transition-state theory on ωB97M-V//r²SCAN+rVV10 gives the reaction O-[C3H9Si]* + HfCpCl3 → O-Hf(C5H5)Cl2* + [C3H9Si]Cl (HfCpCl3 = trichloro(cyclopentadienyl)hafnium) at a full inhibitor layer of (dimethylamino)trimethylsilane (bound by SiMe3(NMe2) + H* → SiC3H9* + C2H7N; 2.8 per nm²), less one molecule per cell, on amorphous SiO₂ surface with an OH density of 4.1 nm⁻² (1.45 nm² supercell, gas pressure 10 Pa) (remark: not checked against measurements; one patch of a glass that a learned potential made; the slab has a lower form; with estimated vibrations) a log10 of the rate constant of the reaction from the adsorbed state in s⁻¹ (250 °C) of -3.8.